First-principles data

formula & space group & case & theory & remark & result \\
\hline
Al(N(CH₃)₂)2(Me-amd)* → Al(N(CH₃)₂)2* + Me-amd* on the Al/Sc-terminated Al₃Sc(111) surface & - & Me-amd: N,N'-dimethylacetamidinate & RPBE//rev-vdW-DF2 & - & activation barrier from the adsorbed reactant 0.58 eV; energy of the transition state relative to the gas-phase reactant 0.65 eV \\
clean tungsten (110) surface & - & reaction [C4H7O]* + Hf(NEtMe)4 → NEtMe* + [C4H7O]Hf(NEtMe)3* (Hf(NEtMe)4 = tetrakis(ethylmethylamido)hafnium) at a full inhibitor layer of butanal (bound by butanal → C4H7O* + ½ H2; 4.0 per nm²), less one molecule per cell,, 1.48 nm² cell, gas at 10 Pa & transition-state theory on r²SCAN+rVV10 & not checked against measurements; from a constrained structure, not a true saddle; the product can fall back, so it assumes a further step that takes 1 s; with estimated vibrations & log10 of the net rate per site in s⁻¹, ignoring competing reactions (150 °C) -20.8; log10 of the net rate per site in s⁻¹, ignoring competing reactions (250 °C) -18.2; log10 of the net rate per site in s⁻¹, ignoring competing reactions (350 °C) -17.5 \\
amorphous SiO₂ with 4.1 OH/nm² & - & band of the antisymmetric C-H stretch of CH3 bonded to Si (2 modes per cell) at the reacting site after the step O-H* + SiMe2(NMe2)2 → O-SiMe(NMe2)2* + CH4, 1.5 nm² cell & r²SCAN+rVV10 & one small patch, and a learned potential made the glass; the product may have lower forms & mean length of the stretching bonds 1.093 Å; Cartesian force constant between the bond's two atoms (along the bond) 30.2 eV/Å² \\
H adatom on Co/Si-terminated CoSi(100) at an initial Si adatom coverage of 12.8 nm⁻² & - & 1.17 nm² cell & r²SCAN+rVV10//rev-vdW-DF2 & the same calculation in rev-vdW-DF2 missed its lab check on clean surfaces; the surface itself rearranges; the slab's lower magnetic state isn't used & formation energy (against H2(g)) -0.21 eV; change in adsorption energy from the clean surface (positive if weaker) 0.08 eV \\
Sn_Ga with added H near the a-Al₂O₃/a-InGaZnO₄ interface & - & 2.5 Å into the amorphous InGaZnO4 from interface 1 & HISS & one site in one model; one charge is only metastable; the glass itself may hold the carrier; includes a wider rearrangement of the stack; the same calculation in HSE06 missed its lab check & transition level above valence band of amorphous InGaZnO4 (+2/0) 4.04 eV \\
m-ZrO₂ (010) slab in vacuum (P21/c, 6 cation layers) & - & at +3% biaxial strain, bare & one-shot HSE06 on r²SCAN+rVV10 orbitals and geometries & not checked against measurements & surface energy (mean of both faces, relative to the equally strained crystal) 1.62 J/m²; energy relative to the bulk monoclinic (P21/c) phase without strain 522.3 meV per cation; energy of the equally strained crystal that it was cut from relative to the bulk monoclinic (P21/c) phase without strain 44.1 meV per cation \\
amorphous Ta₂O₅ with 4.7 OH/nm² & - & reaction OH* + BuSH → SBu* + H2O (BuSH = butanethiol), 1.27 nm² cell & HSE06-D3(BJ)//r²SCAN+rVV10 & not checked against measurements; one patch of a glass that a learned potential made; the slab has a lower form & reaction energy (from the separated reactants to the adsorbed products) -0.96 eV; reaction energy (from the separated reactants to the separated products) -0.28 eV; desorption energy of the gaseous product 0.69 eV \\
dissociative ionization of gaseous Pd(OH) by electron impact yielding Pd⁺ + OH + 2 e⁻ & - & - & B2GP-PLYP-D3(BJ)//ωB97X-D3(BJ) & not checked against measurements & thermochemical threshold energy at 0 K 10.52 eV \\
wurtzite AlN & P63mc & As on Al's site, neutral & r2SCAN & - & displacement of As from the lattice site 0.03 Å \\
free pair of neutral potassium and strontium atoms & - & lowest electronic state found & scalar-relativistic r²SCAN & - & highest occupied orbital energy (1.2 Å apart) -3.17 eV; highest occupied orbital energy (1.3 Å apart) -2.48 eV; highest occupied orbital energy (1.4 Å apart) -2.04 eV; highest occupied orbital energy (1.5 Å apart) -1.82 eV; highest occupied orbital energy (1.6 Å apart) -1.71 eV; highest occupied orbital energy (1.8 Å apart) -1.98 eV \\
gas-phase EI fragmentation PH(CF₃) + e⁻ → [P(CF₃)]⁺ (rearrangement ion) + H + 2e⁻ & - & - & ωB97M-V//ωB97X-D3(BJ) & not checked against measurements & thermochemical threshold energy at 0 K 11.29 eV \\
Y/Sc co-doped Hf₀.₅Zr₀.₅O₂ (6.25/6.25 cat.%, antipolar o-phase, Pbca) with 3.12% of its O sites vacant for charge balance & - & stress-free, one quasi-random Hf14Zr14Y2Sc2O62 cell & PBEsol & not checked against measurements & shortest edge of the pseudocubic cell 5.047 Å; middle edge of the pseudocubic cell 5.087 Å; longest edge of the pseudocubic cell 5.217 Å \\
zinc blende Si₀.₅Ge₀.₅ & F4̄3m, No. 216 & germanium–silicon divacancy, an ordered alloy, charge -2, spin 1, about Cs symmetry, nucleus: Ge with 3 Si at 2.41 to 2.42 Å, with the most spin, mean of 2 alike & HSE06 & the isotropic part lacks core polarization & isotropic ⁷³Ge hyperfine coupling a -103 MHz; axial ⁷³Ge hyperfine coupling b (A∥ = a + 2b) -7.00 MHz \\
monoclinic (P21/c) Hf0.5Zr0.5O2 with Si on 6.25% of the cation sites & - & clamped to the polar phase's (001) plane at +2% biaxial strain, in its own lowest orientation, one quasi-random Hf15Zr15Si2O64 cell & r²SCAN+rVV10 & - & mean Bader charge of Si 3.29 e; mean Bader charge of Hf 2.72 e; mean Bader charge of Zr 2.68 e; mean Bader charge of O -1.37 e \\
gas-phase dissociation PtMe(cod) → Pt(cod) + CH3 & - & cod: 1,5-cyclooctadiene & r²SCAN-D4//ωB97X-D3(BJ) & not checked against measurements & bond dissociation energy at 0 K 2.74 eV \\
wurtzite Al0.67Sc0.33N with Si on 18.8% of the cation sites and compensating vacancies on 6.25% of the cation sites & - & stress-free, one quasi-random Al20Sc16Si9N48 cell, single domain & r2SCAN & not checked against measurements & piezoelectric constant e33 2.48 C/m²; piezoelectric constant e31 -0.63 C/m²; piezoelectric constant e15 -0.18 C/m²; piezoelectric constant e31,f of a clamped film -2.10 C/m² \\
a-InZnO (In:Zn = 2:1) & - & O atom (neighbours Zn at 2.02 Å (which has 4 O), Zn at 2.03 Å (4 O), In at 2.11 Å (3 O), In at 2.38 Å (6 O); 1.67 Å from the defect) at an O vacancy (charge +1; the missing O was bonded to 1 In and 3 Zn; nearest metals Zn at 1.9 Å, Zn at 2.4 Å, In at 2.4 Å, Zn at 2.5 Å and In at 3.3 Å) & r2SCAN & a learned potential made the glass; this form is never the stable one in HSE06 & net s spin on the atom (in its PAW sphere) 0.007 electrons; net p spin on the atom (in its PAW sphere) 0.088 electrons \\
silicon at a Σ19 [11̄0](116) symmetrical tilt grain boundary in body-centered cubic molybdenum & - & substituting for Mo, 1.63 solute atoms per nm² & r2SCAN & - & shortest Si-Mo distance 2.52 Å; Bader charge of the Si solute -0.67 e; expansion normal to the boundary, relative to the clean one -0.13 Å \\
gas-phase reaction Hf(iPr)(OMe)3 → HfH(OMe)3 + propene & - & - & transition-state theory on PBE0-D3(BJ) & not checked against measurements & log10 of the high-pressure rate constant in s⁻¹ (200 °C) -3.7; log10 of the high-pressure rate constant in s⁻¹ (300 °C) -0.8; log10 of the high-pressure rate constant in s⁻¹ (400 °C) 1.2 \\
lanthanum-doped wurtzite Al₀.₆₇Sc₀.₃₃N (2.08% of cation sites) & - & stress-free, one quasi-random Al31Sc16LaN48 cell, uniform polarization reversal through the layered hexagonal structure & LDA & the same calculation in r2SCAN+rVV10 missed its lab check; real films switch at far lower fields & intrinsic coercive field from the path's steepest slope (forward) 10.3 MV/cm; intrinsic coercive field from the path's steepest slope (backward) 10.4 MV/cm \\
(202̄3)[12̄10] STGB in hcp Hf & - & - & LAK + Landauer transport & the same calculation in r2SCAN missed its lab check & specific resistance 2.18 fΩ m²; mean electron reflection probability 53.4 %; Landauer conductance per area 0.2452 ×10¹⁵ S/m² \\
reaction CH₃CHF₂(g) + e⁻ → CHF₂⁺(g) + CH₃(g) + 2e⁻ & - & parent molecule: 1,1-difluoroethane & ωB97M-V//ωB97X-D3(BJ) & - & thermochemical threshold energy at 0 K 12.74 eV \\
breaking of the Si-N bond by OH⁻(aq) in SiN_x modeled as the cluster Si(OH)₂F-NHSiH₃ & - & 3 further explicit waters, etchant at 1 mol/L, associative path & r²SCAN-D4/SMD//B3LYP-D4 & this method missed its lab check; in ωB97M-V/SMD it lies below a neighboring minimum, so is no barrier from that side & Gibbs energy of the third transition state relative to the separated reactants (H transfer, 25 °C) 2.9 kJ/mol \\
GaN & P63mc & Mg on Ga's site at the I1 stacking fault on (0001), charge -1 & PBEsol on r²SCAN geometries & not checked against measurements & segregation energy (on the site nearest the fault plane, negative if bound, from the side of the polar fault on which the guest's energy is lower) 0.085 eV; segregation energy (on the lowest site near the fault, negative if bound, from the side of the polar fault on which the guest's energy is lower) 0.003 eV \\